{"formula": "orthorhombic CuLi2As", "sg": "Cmcm", "xc": "DFT-PBEsol", "bulk modulus B0 [GPa]": 44}
{"formula": "A15 PdTi3", "case": "Hg incorporated on the Pd sublattice (HgPd), substituted fraction x = 1/8", "xc": "PET-MAD-S 1.6 (machine-learned potential)", "energy of substitution [eV]": 1.0}
{"formula": "orthorhombic Ca2PN3 (001)", "sg": "Cmce", "case": "film thickness 16.8 Å", "xc": "hybrid DFT (HSE06)", "surface energy γ [J/m2]": 1.2}
{"formula": "Hg3STe2", "sg": "Cmc21", "case": "(100) surface, 13.4 Å film", "xc": "DFT (LDA)", "ionisation energy [eV]": 5.3}
{"formula": "monoclinic WMo4NbCN5", "sg": "Pm", "xc": "DFT (r2SCAN)", "heat of formation [eV/atom]": -0.5}
{"formula": "tetragonal Ni3Pt2Fe3", "sg": "P4mm", "case": "Ru incorporated on the Fe sublattice (RuFe) (next to 6 Fe, 2 Ni and 4 Pt), substituted fraction x = 1/12", "xc": "DFT-PBEsol", "cell length a [angstrom]": 3.629, "unit cell dimension c [angstrom]": 7.360, "avg. dopant–NN distance (12 neighbors) [angstrom]": 2.606, "relative change in volume per atom [%]": 0.500}
{"formula": "Au15AgIn4", "sg": "P4/mmm", "case": "neutral Au-on-In antisite (site 1 of 2), 40-atom cell, from the pure elements", "xc": "r2SCAN+SOC", "remark": "doubtful: it includes the strain energy of another functional's geometry", "formation enthalpy [eV]": 0.4}
{"formula": "monoclinic ZnLiKTe2 (100)", "sg": "C2/m", "case": "film thickness 12.0 Å", "xc": "hybrid DFT (HSE06)", "theoretical bandgap energy [eV]": 2.4}
{"formula": "tetragonal Bi5SnIn2Ni4", "sg": "P-42m", "xc": "hybrid DFT (HSE06)", "theoretical bandgap energy [eV]": 0.0}
{"formula": "HfSn2S6", "case": "Ga substituting for Sn in a sheet, 1 in 8", "xc": "TM", "vacuum work function [eV]": 6.9}
{"formula": "tetragonal Rh14FeCr", "sg": "P4/mmm", "case": "neutral vacant Rh site (VRh) (site 2 of 5), 32-atom supercell", "xc": "DFT (r2SCAN)", "remark": "doubtful", "M_tot per cell [Bohr magnetons]": 8.471}
{"formula": "Zn2SnSiAs4", "sg": "I-42m", "case": "(100) surface, 11.4 Å film", "xc": "PET-OMat-S (machine-learned potential)", "surface energy γ [J/m2]": 0.7}
{"formula": "BaZnSi", "sg": "P63/mmc", "case": "(11-20) surface, 8.6 Å film", "xc": "r2SCAN+D3(BJ)-ATM", "ionisation energy [eV]": 3.0}
{"formula": "orthorhombic ordered Na0.25Li0.75S", "sg": "C222", "xc": "hybrid DFT (HSE06)", "electron effective mass m* [m0]": 0.64}
{"formula": "Nb5Cu4Si4", "sg": "I4/m", "case": "Au substituting for Cu, 25% Au", "xc": "DFT (LDA)", "density of states within about 0.4 eV of the Fermi energy [states/eV per atom]": 0.359}
{"formula": "cubic PtGe2 (platinum digermanide)", "sg": "Fm-3m", "case": "(111) surface plane, film thickness 10.4 Å", "xc": "hybrid DFT (HSE06)", "remark": "doubtful: it includes the strain energy of another functional's geometry", "surface energy γ [J/m2]": 0.7}